We ran PBEsol on a neutral Li vacancy in LiYW2O8 [P2/c] (48-atom cell) and found that its total spin magnetic moment of the cell is 0.999 Bohr magnetons and its maximum local spin moment is 0.143 Bohr magnetons.
When a (10-10)-oriented surface of hexagonal Sc-Ru-Pd-In compound Sc$_{3}$Ru$_{2}$PdIn$_{3}$ [P-62m, hexagonal] (slab thickness = 6.6 Å) is calculated with r²SCAN+SOC, the density of states within about 0.2 eV of the Fermi energy is 0.734 states/eV per atom.